DFT results

compound & case & theory & remark & result \\
\hline
CH3C(CH)OH* dissociation to CH2C(CH)OH* + H* at the (0001) surface of ruthenium & - & harmonic transition-state theory on rev-vdW-DF2 & this method missed its lab check on barriers & log10 of the forward rate coefficient in s⁻¹ at 200 °C 7.3; log10 of the forward rate coefficient in s⁻¹ at 300 °C 8.4; log10 of the forward rate coefficient in s⁻¹ at 400 °C 9.2; log10(k_rev/s⁻¹) at 300 °C, per site at unit coverages 5.5 \\
surface reaction CH3C(CH2)N(ads) + O(ads) → CH3C(CH)N(ads) + OH(ads) on Mo(321) & - & harmonic transition-state theory on optB88-vdW//rev-vdW-DF2 & the same calculation in rev-vdW-DF2 missed its lab check on barriers & log₁₀(k_1/s⁻¹), forward step, per site with θ = 1 for each adsorbed reactant, T = 200 °C 2.4; log₁₀(k_1/s⁻¹), forward step, per site with θ = 1 for each adsorbed reactant, T = 300 °C 4.4; log₁₀(k_1/s⁻¹), forward step, per site with θ = 1 for each adsorbed reactant, T = 400 °C 5.9; log10(k_rev/s⁻¹) at 300 °C, per site at unit coverages 5.2 \\
surface reaction Ti(NH3)F3(ads) → Ti(NH2)(HF)F2(ads) on TiN(100) with N/Ti termination & - & harmonic transition-state theory on rev-vdW-DF2 & this method missed its lab check on barriers; no saddle, and the path may rise further & log10 of the forward rate coefficient in s⁻¹ at 200 °C -2.6; log10 of the forward rate coefficient in s⁻¹ at 300 °C 0.1; log10 of the forward rate coefficient in s⁻¹ at 400 °C 1.9; log10 of the reverse rate constant in s⁻¹ at 300 °C 11.6 \\
hydrogenation of the surface acac ligand to Hacac* by CH3CH2OH*, leaving CH3CH2O*, on Ir(111) & Hacac: acetylacetone (enol), acac: acetylacetonate & harmonic transition-state theory on optB88-vdW//rev-vdW-DF2 & the same calculation in rev-vdW-DF2 missed its lab check on barriers; the saddle is only one stage's, and another may be higher; DFT didn't follow the whole path & log₁₀(k_1/s⁻¹), forward step, per site with θ = 1 for each adsorbed reactant, T = 200 °C 10.1; log₁₀(k_1/s⁻¹), forward step, per site with θ = 1 for each adsorbed reactant, T = 300 °C 10.6; log₁₀(k_1/s⁻¹), forward step, per site with θ = 1 for each adsorbed reactant, T = 400 °C 11.0 \\
SiCl3CH3* → CH3* + SiCl3* on the Si-terminated C49-TiSi2(021) surface (a < c < b) & - & harmonic transition-state theory on RPBE//rev-vdW-DF2 & the reactant is unbound in this method, so this means little & log10 of the forward rate coefficient in s⁻¹ at 200 °C -10.7; log10 of the forward rate coefficient in s⁻¹ at 300 °C -6.7; log10 of the forward rate coefficient in s⁻¹ at 400 °C -3.9 \\
the reaction CH2CH* → CH2* + CH* on Rh(111) & - & harmonic transition-state theory on RPBE//rev-vdW-DF2 & - & log10 of the forward rate coefficient in s⁻¹ at 200 °C 3.5; log10 of the forward rate coefficient in s⁻¹ at 300 °C 5.2; log10 of the forward rate coefficient in s⁻¹ at 400 °C 6.4; log10(k_rev/s⁻¹) at 300 °C, per site at unit coverages 2.7 \\
splitting of chemisorbed Ta(CH3)Cl into adsorbed Ta(CH3) and a chlorine adatom on Al-terminated Al3Ta(110) & - & harmonic transition-state theory on optB88-vdW//rev-vdW-DF2 & the same calculation in rev-vdW-DF2 missed its lab check on barriers & log10 of the forward rate coefficient in s⁻¹ at 200 °C 4.4; log10 of the forward rate coefficient in s⁻¹ at 300 °C 5.8; log10 of the forward rate coefficient in s⁻¹ at 400 °C 6.8; log10(k_rev/s⁻¹) at 300 °C, per site at unit coverages 11.5 \\
H transfer from adsorbed CHNH to the Ni/Si-terminated NiSi(010) surface (unit cell with b < a < c) to give HCN* and H* & - & harmonic transition-state theory on r²SCAN+rVV10//rev-vdW-DF2 & the same calculation in rev-vdW-DF2 missed its lab check on barriers & log10 of the forward rate coefficient in s⁻¹ at 200 °C 1.0; log10 of the forward rate coefficient in s⁻¹ at 300 °C 3.1; log10 of the forward rate coefficient in s⁻¹ at 400 °C 4.6; log10(k_rev/s⁻¹) at 300 °C, per site at unit coverages 3.7 \\
the reaction MoO(NH2)Cl* → MoO(NH)Cl* + H* on Mo/N-terminated β-Mo2N(001) & - & harmonic transition-state theory on rev-vdW-DF2 & this method missed its lab check on barriers & log10 of the forward rate coefficient in s⁻¹ at 200 °C 0.5; log10 of the forward rate coefficient in s⁻¹ at 300 °C 2.7; log10 of the forward rate coefficient in s⁻¹ at 400 °C 4.3; log10(k_rev/s⁻¹) at 300 °C, per site at unit coverages 2.6 \\
the reaction BHBr2* → BBr2* + H* on W(110) & - & harmonic transition-state theory on rev-vdW-DF2 & this method missed its lab check on barriers & log10 of the forward rate coefficient in s⁻¹ at 200 °C 9.2; log10 of the forward rate coefficient in s⁻¹ at 300 °C 10.0; log10 of the forward rate coefficient in s⁻¹ at 400 °C 10.6; log10(k_rev/s⁻¹) at 300 °C, per site at unit coverages 9.9; common logarithm of the reaction probability per molecule striking the surface from the gas at 300 °C 0.0 \\
the reaction cyclo[CH(SiH)CHCHCHCH]* → (Cp)* + SiH* on Si-terminated tetragonal MoSi2(112) & - & harmonic transition-state theory on r²SCAN+rVV10//rev-vdW-DF2 & the same calculation in rev-vdW-DF2 missed its lab check on barriers; the surface itself rearranges; the saddle has no imaginary mode on a rigid slab & log10 of the forward rate coefficient in s⁻¹ at 200 °C 7.9; log10 of the forward rate coefficient in s⁻¹ at 300 °C 9.2; log10 of the forward rate coefficient in s⁻¹ at 400 °C 10.2; log10(k_rev/s⁻¹) at 300 °C, per site at unit coverages 9.4 \\
splitting of surface-bound NiCl into adsorbed nickel and chlorine atoms on Ni(111) & - & harmonic transition-state theory on optB88-vdW//rev-vdW-DF2 & the same calculation in rev-vdW-DF2 missed its lab check on barriers & log10 of the forward rate coefficient in s⁻¹ at 200 °C 9.5; log10 of the forward rate coefficient in s⁻¹ at 300 °C 10.0; log10 of the forward rate coefficient in s⁻¹ at 400 °C 10.4; log10(k_rev/s⁻¹) at 300 °C, per site at unit coverages 10.8 \\
Al(CH3)2ClI(ads) → Al(CH3)2Cl(ads) + I(ads) on θ-CuAl2(001) (Al termination, Cl precoverage 8.2 nm⁻²) & lateral cell area: 1.46 nm² & harmonic transition-state theory on r²SCAN+rVV10//rev-vdW-DF2 & the same calculation in rev-vdW-DF2 missed its lab check on clean surfaces' barriers; the surface itself rearranges; the layer rearranges into a higher form than its reference, and a lower one may exist; only an estimate, as no saddle converged & log10 of the forward rate coefficient in s⁻¹ at 200 °C 9.6; log10 of the forward rate coefficient in s⁻¹ at 300 °C 10.2; log10 of the forward rate coefficient in s⁻¹ at 400 °C 10.7; log10(k_rev/s⁻¹) at 300 °C, per site at unit coverages 10.3 \\